At the r2SCAN level, La$_2$Zn$_5$Pb in Cmcm, orthorhombic (r2SCAN-optimized geometry with lattice parameters a < c < b) shows a mean Fermi velocity of 4.26 ×10⁵ m/s.